Simulation summary

Crystal & Symmetry & Functional & Remark & Maximum zone-center phonon frequency (no LO-TO splitting) [cm⁻¹] \\
\hline
Ag$_{9}$In$_{5}$ & No. 156 & PET-OMAD-S (machine-learned potential) & without LO-TO splitting & 174 \\
FePtNi$_{6}$ & No. 63 & PET-OMat-S (machine-learned potential) & without LO-TO splitting & 272 \\